Q: What does r²SCAN+D3(BJ) give for Va_{Se}^{0} (next to 3 Bi) in In2Bi2Se5 (space group P-3m1) (36-atom cell)?
A: The mean outward shift of the defect site's first shell of neighbours is -0.133 Å and the largest shift of a host atom is 0.143 Å.

Task: estimate the r2SCAN result for the (100) surface of ScNi2P2 (space group I4/mmm) (3.7 Å film).
Answer: density of states within about 0.2 eV of the Fermi level 0.778 states/eV per atom

Task: estimate the HSE06 result for ZnSe (space group R3m).
Answer: theoretical band gap 2.35 eV
In experiments on ZnSe (F-43m), the band gap is 2.7 eV (bulk).

Task: estimate the SG4 result for the (001) surface of Ti2Pt3 (space group Cmcm) (9.2 Å film).
Answer: theoretical band gap 0.00 eV

Task: estimate the GAM result for the (11-20) surface of KLaSSe (space group R3m) (10.8 Å film) (remark: doubtful: it includes the strain energy of another functional's geometry).
Answer: surface energy 0.57 J/m2

Task: estimate the SG4 result for Va_{B}^{0} in LaOs2B2 (space group Fddd) (30-atom cell).
Answer: density of states within about 0.4 eV of the Fermi level 0.505 states/eV per atom

Task: estimate the r2SCAN result for HfFe4Al8 (space group I4/mmm).
Answer: lattice constant a 8.569 Å and lattice constant c 4.942 Å

Q: What does PBEsol give for BaGa2Ge2 (space group P-3m1)?
A: The volume is 24.5 Å³/atom.

Q: What does r²SCAN+D3(BJ) give for ordered Hf0.5Ti0.5S1.5Se0.5 (space group Pm)?
A: The lattice constant a is 5.877 Å, the lattice constant b is 3.549 Å, the lattice constant c is 6.144 Å, the density is 5.202 g/cm³, the mean distance to the nearest neighbour is 2.474 Å and the mean distance from Ti to its 6 nearest neighbours is 2.466 Å.

Q: What does PBEsol give for MnPtGe (space group P-6m2)?
A: The bulk modulus is 154 GPa.

Q: What does HISS give for Gd_{Pb} in rock-salt PbSe (space group Fm-3m) (1 in 16) (remark: doubtful: the k-mesh, or the interpolation on it, may be too coarse)?
A: The net spin moment of the cell is 7 μB.

Q: What does r2SCAN give for Ca3IrAl3Si2 (space group P-62m) (remark: doubtful)?
A: The density of states within about 0.2 eV of the Fermi level is 0.656 states/eV per atom.

Task: estimate the TM result for the (110) surface of RhPtCu4 (space group P4/mmm) (5.7 Å film).
Answer: theoretical band gap 0.00 eV

Q: What does GW (G0W0@r²SCAN) give for a 2D sheet of ScGeBiTe4 (space group R3m) (1 layer)?
A: The theoretical band gap is 1.48 eV.

Task: estimate the HSE12s result for the (10-10) surface of Ti3Ni3Ge2Si (space group P-62m) (10.7 Å film).
Answer: theoretical band gap 0.00 eV

Q: What does PBEsol give for a thin (101)-oriented layer of Ca3La4 (about 11 Å thick ({771} on the underlying cubic axes), with Li for the outermost Ca)?
A: The work function is 2.95 eV.

Q: What does r2SCAN give for the (100) surface of TiMoN (space group P4/nmm) (4.6 Å film)?
A: The mean distance to the nearest neighbour is 1.999 Å, the distance between the film's outermost nuclei is 2.970 Å and the shortest distance between two atoms is 1.928 Å.

Task: estimate the r²SCAN+SOC result for Se_{Te} in BeZn3Te4 (space group P-43m) (1 in 16) (remark: doubtful: it includes the strain energy of another functional's geometry).
Answer: substitution energy -0.51 eV

Q: What does r2SCAN give for InGaAl2S6 (space group R3)?
A: The hole mass (harmonic mean over directions) is 0.665 m_e, the highest zone-centre vibration of the computed cell is 381.8 cm⁻¹ and the energy of mixing from InAlS3 and GaAlS3 in the R3c structure is 5.251 meV/atom.

Q: What does r2SCAN give for Va_{Au}^{0} (site 2 of 2) in ScAuO3 (space group Cmmm) (30-atom cell)?
A: The mean outward shift of the defect site's first shell of neighbours is -0.234 Å and the largest shift of a host atom is 0.706 Å.

Task: estimate the HSE06 result for the (010) surface of Mg2GeO4 (space group Pbam) (9.0 Å film).
Answer: electron affinity 2.50 eV

Task: estimate the HSE03 result for AgInBi (space group Immm).
Answer: density of states within about 0.2 eV of the Fermi level 0.384 states/eV per atom

Q: What does r2SCAN give for Va_{Al}^{0} in a sheet of GaAlSe3 (60-atom cell)?
A: The height between the outermost atoms is 7.482 Å, the mean outward shift of the defect site's first shell of neighbours is 0.016 Å and the largest shift of a host atom is 0.415 Å.

Task: estimate the r²SCAN+D3(BJ)-ATM result for O_{P} (site 3 of 6) in ordered Ga0.75Al0.25P0.75As0.25 (space group Pmm2) (1 in 12).
Answer: theoretical widest gap near the Fermi level 0.425 eV and theoretical gap between filled and empty levels 0.000 eV